DFT results

| compound | space group | functional | remark | result | measured |
|---|---|---|---|---|---|
| ordered AlIn$_{0.5}$Ga$_{0.5}$O$_3$ | P$\bar{6}$m2 | SevenNet-0+D3(BJ) (machine-learned potential) | - | C11 247.9 GPa; C12 258.8 GPa; C13 92.53 GPa; C33 265.8 GPa; C44 67.68 GPa | - |
| copper cadmium tin oxide CuCdSn$_2$O$_6$ | R3 | MACE-MPA-0 (machine-learned potential) | - | C11 218.3 GPa; C12 139.9 GPa; C13 80.27 GPa; C33 153.4 GPa; C44 -12.83 GPa | - |
| SnCu | P4/mmm | PET-OMAD-S (machine-learned potential) | - | C11 90.46 GPa; C12 75.03 GPa; C13 78.89 GPa; C33 91.43 GPa; C44 0.33 GPa | - |
| magnesium indium germanide MgInGe | F$\bar{4}$3m | PET-OMAD-S (machine-learned potential) | - | C11 27.61 GPa; C12 46.57 GPa; C44 -30.64 GPa | - |
| CsKNO8Cl | I-4m2 | SevenNet-0 (machine-learned potential) | - | C11 34.39 GPa; C12 16.62 GPa; C13 8.42 GPa; C33 19.59 GPa; C44 -15.22 GPa | - |
| body-centered tetragonal In | - | PBEsol | doubtful: the cell's symmetry or starting geometry may have kept it from a lower structure | C11 53.34 GPa; C12 38.74 GPa; C13 42.43 GPa; C33 48.97 GPa; C44 12.02 GPa | C11 45.3 GPa (tetragonal, single crystal), C12 40 GPa (single crystal), C13 41.2 GPa (tetragonal, single crystal), C33 44.4 GPa (single crystal, 293 K), C44 6.51 GPa (single crystal, 300 K) |
| zinc tin oxide ZnSnO$_2$ | P4mm | MACE-MPA-0+D3(BJ) (machine-learned potential) | doubtful: the cell is unstable against strain in DFT | C11 101.2 GPa; C12 63.92 GPa; C13 6.48 GPa; C33 17.61 GPa; C44 -1.99 GPa | - |
| ScBN$_2$ | P$\bar{6}$m2 | rev-vdW-DF2 | doubtful: the cell is unstable against strain in DFT | C11 -297.0 GPa; C12 805.6 GPa; C13 44.50 GPa; C33 136.0 GPa; C44 57.72 GPa | - |
| face-centered cubic Mo | - | PBEsol | doubtful: the cell is unstable against strain in DFT | C11 124.7 GPa; C12 322.6 GPa; C44 3.10 GPa | - |
| PbBi2SnO6 | R3 | MACE-MPA-0+D3(BJ) (machine-learned potential) | - | C11 136.0 GPa; C12 127.5 GPa; C13 59.74 GPa; C33 69.58 GPa; C44 26.43 GPa | - |
| Ag-Cu-Ga compound AgCu$_2$Ga | F$\bar{4}$3m | MACE-MPA-0 (machine-learned potential) | - | C11 95.69 GPa; C12 110.8 GPa; C44 44.87 GPa | - |
| fluorite HfH$_2$ | Fm$\bar{3}$m | SevenNet-l3i5 (machine-learned potential) | doubtful: the cell is unstable against strain in DFT | C11 110.1 GPa; C12 160.1 GPa; C44 0.83 GPa | - |